Simulation summary

Q: What does r2SCAN+rVV10 give for the rhombohedral BaSnF6(10-10)/orthorhombic ZnAs(100) interface?
A: The work of separation is 0.29 J/m², the shortest distance across is 2.35 Å and the interface dipole is -0.57 eV.

Task: estimate the r2SCAN+rVV10 result for I-42d CdSiAs2(110) on I-42d ZnGeAs2(110).
Answer: work of separation 1.58 J/m², shortest distance across 2.38 Å and interface dipole -0.16 eV

Q: What does r2SCAN+rVV10 give for the cubic RuAl(110)/orthorhombic Ca2SnO4(010) interface (remark: this method failed a lab check: work of separation)?
A: The work of separation is 2.42 J/m².

Q: What does r2SCAN+rVV10 give for the tetragonal Hf3Ge(100)/tetragonal SnO(001) interface (remark: this method failed a lab check: work of separation)?
A: The work of separation is 1.68 J/m².

Q: What does r2SCAN+rVV10 give for the tetragonal NbRu(101)/cubic TaN(100) interface?
A: The work of separation is 4.00 J/m², the shortest distance across is 2.17 Å and the contact potential is 1.32 eV.

Q: What does r2SCAN+rVV10 give for Pnma GeSe(001) on C2221 Y3TaO7(100)?
A: The work of separation is 1.11 J/m², the shortest distance across is 1.87 Å and the interface dipole is 2.62 eV.

Q: What does r2SCAN+rVV10 give for Sn(100)/Li3PO4(110) (remark: this method failed a lab check: a work of adhesion's change between two substrates)?
A: The work of separation is 0.28 J/m², the work of adhesion (at most twice the metal's surface energy) is 0.28 J/m² and the contact angle is 122 degrees.

Task: estimate the r2SCAN+rVV10 result for the hexagonal Nb2AlC(0001)/tetragonal Cu2ZnGeS4(001) interface (remark: this method failed a lab check: work of separation).
Answer: work of separation 3.21 J/m²

Task: estimate the r2SCAN+rVV10 result for the hexagonal Ti(0001)/orthorhombic InPO4(011) interface (remark: this method failed a lab check: work of separation).
Answer: work of separation 3.45 J/m²

Task: estimate the r2SCAN+rVV10 result for the tetragonal SnO2(100)/orthorhombic Si2N2O(110) interface.
Answer: work of separation 2.02 J/m², shortest distance across 1.66 Å and interface dipole 0.50 eV

Task: estimate the r2SCAN+rVV10 result for the rhombohedral BaTiF6(10-10)/tetragonal ZrO2(001) interface.
Answer: work of separation 1.02 J/m², shortest distance across 1.84 Å and interface dipole -0.89 eV

Task: estimate the r2SCAN+rVV10 result for Fe(110)/Mg-terminated KMgF3(001) (remark: this method failed a lab check: a work of adhesion's change between two substrates).
Answer: work of separation 0.60 J/m², work of adhesion (at most twice the metal's surface energy) 0.60 J/m² and contact angle 142 degrees

Q: What does r2SCAN+rVV10 give for the tetragonal NbBO4(110)/hexagonal BeO(10-10) interface?
A: The work of separation is 0.60 J/m², the shortest distance across is 1.86 Å and the interface dipole is -1.54 eV.

Q: What does r2SCAN+rVV10 give for the cubic LaSb(100)/orthorhombic Pd3B(110) interface?
A: The work of separation is 2.30 J/m², the shortest distance across is 2.48 Å and the contact potential is -1.01 eV.

Task: estimate the r2SCAN+rVV10 result for the orthorhombic SrNbO3(100)/monoclinic YTaO4(001) interface (remark: this method failed a lab check: work of separation).
Answer: work of separation 1.90 J/m²

Q: What does r2SCAN+rVV10 give for the orthorhombic GeSe(001)/monoclinic Cu2GeSe3(010) interface?
A: The work of separation is 0.45 J/m², the shortest distance across is 2.40 Å and the interface dipole is 0.03 eV.